Simulation summary

Task: estimate the r2SCAN+rVV10 result for I4/mmm In(101) on Fm-3m Fe3Al(100).
Answer: work of separation 2.59 J/m², shortest distance across 2.64 Å and contact potential -0.15 eV

Q: What does r2SCAN+rVV10 give for the Cr(100)/single-layer PtS2 junction (remark: the sheet didn't stay whole)?
A: The unrelaxed work of separation is 5.178 J/m², the spacing is 1.608 Å, the work function of the contact is 4.144 eV and the change of vacuum level on adding the sheet is 1.466 eV.

Q: What does r2SCAN+rVV10 give for Pm-3m NiAl(110) on P3121 BaZnO2(01-12)?
A: The shortest distance across is 1.81 Å and the interface dipole is 2.09 eV.

Task: estimate the r2SCAN+rVV10 result for Cr(110) on top of YAlO3(100).
Answer: spacing 1.62 Å

Q: What does r2SCAN meta-GGA give for interfacial P-site Sb in the In0.5Al0.5P/In0.5Ga0.5P(001) heterostructure (1.55×10¹⁴ per cm²)?
A: The energy relative to the main interface site (in place of P, in the interior of In0.5Ga0.5P) is 0.00 eV, the energy relative to the main interface site (in place of P, in the seventh atomic layer of In0.5Ga0.5P) is 0.00 eV, the energy relative to the main interface site (in place of P, in the third atomic layer of In0.5Ga0.5P) is 0.00 eV, the energy relative to the main interface site (in place of P, in the first atomic layer of In0.5Ga0.5P) is 0.09 eV, the energy relative to the main interface site (in place of P, in the second atomic layer of In0.5Al0.5P) is 0.19 eV and the energy relative to the main interface site (in place of P, in the interior of In0.5Al0.5P) is 0.19 eV.

Q: What does r2SCAN with hybrid band edges give for a-Hf0.7Si0.3O2 in contact with InGaSb2 (remark: a learned potential made the glass; this method failed its lab check)?
A: The electron barrier is 3.314 eV and the hole barrier is 3.467 eV.

Q: What does r2SCAN+rVV10 give for the KPrS2(10-14)/SnO2(101) interface?
A: The work of separation is 0.95 J/m², the shortest distance across is 2.40 Å and the interface dipole is -1.72 eV.

Q: What does HSE06 hybrid DFT give for Y3Si5(0001)/Si(111) interface with interstitial H (1.3×10¹⁴ per cm²) (remark: an idealized interface; the same calculation in r2SCAN failed its lab check)?
A: The segregation energy (from the interior of Si) is -2.60 eV, the segregation energy (from the interior of Y3Si5) is -0.64 eV, the partition energy (inside Y3Si5 less inside Si) is -1.95 eV and the shift of the electron barrier (doped less clean) is -0.01 eV.

Task: estimate the r2SCAN with HSE06 band edges result for ZrB12 on α-Ga2O3(11-20) (remark: this method failed its lab check).
Answer: electron barrier -0.53 eV and hole barrier 5.16 eV

Task: estimate the r2SCAN+rVV10 with HSE06 band edges result for LaCuOSe(102) on K3Sb(10-11).
Answer: valence offset (film less substrate) -0.75 eV and conduction offset (film less substrate) 1.01 eV

Task: estimate the a dielectric-dependent hybrid + spin-orbit coupling result for PbHfO3/BiInO3 on a (001) BiInO3 substrate (remark: this method failed a lab check: barrier for electrons).
Answer: electron barrier from the first layer into the second -0.205 eV

Q: What does HSE06 hybrid DFT give for BeTe(100) on GaAs(100), lattice match 2 (remark: this method missed its lab check)?
A: The conduction offset (film less substrate) is 1.18 eV.

Task: estimate the r2SCAN meta-GGA result for ScRe2 on c-BN(001).
Answer: interface energy 3.88 J/m²

Q: What does r2SCAN+rVV10 give for the Zr5Al3C(10-11)/Se(10-10) interface (remark: this method failed a lab check: work of separation)?
A: The work of separation is 3.54 J/m².

Task: estimate the r2SCAN with HSE06 band edges result for the interface between crystalline TaVC2 and a-HfO2 (remark: a learned potential made the glass; doubtful).
Answer: hole barrier 3.825 eV

Q: What does r2SCAN meta-GGA give for the TiPdGe–AlN(0001) interface?
A: The interface energy is 1.91 J/m².

Q: What does r2SCAN with HSE06 band edges give for the NbB2–InGaP2(001) interface (remark: this method failed a lab check: a barrier's change between two contacts on one III–V crystal; this method failed a lab check: a barrier's change between two nitrides or other such compounds on Si or Ge)?
A: The electron barrier is 0.82 eV and the hole barrier is 0.92 eV.

Q: What does r2SCAN+rVV10 with HSE06 band edges give for the ZrSiS/single-layer MoTe2 junction (remark: this method failed a lab check: a barrier's change between two contacts, against spectra)?
A: The electron barrier is 1.066 eV and the hole barrier is 0.31 eV.

Q: What does r2SCAN meta-GGA give for the interface between crystalline MoW and a-Al2O3 (remark: a learned potential made the glass)?
A: The work function of the parted electrode is 4.576 eV and the unrelaxed work of separation is 2.129 J/m².

Q: What does r2SCAN+rVV10 give for the PbS(100)/XeF3(11-1) interface?
A: The work of separation is 1.36 J/m², the shortest distance across is 2.23 Å and the interface dipole is -1.06 eV.

Task: estimate the r2SCAN+rVV10 result for P63/mmc Mo2GaC(0001) on R-3m TlBiTe2(0001) (remark: this method failed a lab check: work of separation).
Answer: work of separation 2.17 J/m²

Q: What does r2SCAN meta-GGA give for the interface between Co3Bi and a-ZrO2 (remark: a learned potential made the glass)?
A: The work function of the parted electrode is 4.045 eV and the unrelaxed work of separation is 0.281 J/m².

Task: estimate the r2SCAN+rVV10 result for Fm-3m Rh(111) on I4/mmm La2BiO2(103).
Answer: work of separation 2.30 J/m², shortest distance across 2.12 Å and contact potential 1.74 eV

Q: What does r2SCAN with HSE06 band edges give for YC2 on ZnS(110) (remark: this method failed its lab check)?
A: The electron barrier is 1.14 eV and the hole barrier is 2.22 eV.